DFT results

AlGaIn₄Sb₆ [C2], point defect Si_In (site 2 of 4), 1/12 substitution by DFT-LDA -> density of states within about 0.4 eV of the Fermi energy 0.416 states/eV per atom
MoTiNb₂C₄ [I-4m2], point defect Fe_Mo, 1/4 substitution by r2SCAN+rVV10 -> density of states within about 0.4 eV of the Fermi energy 0.379 states/eV per atom, DOS spin polarization near EF -3.97 %, net spin magnetic moment per cell 4.526 μ_B, maximum site-projected spin moment 3.410 μ_B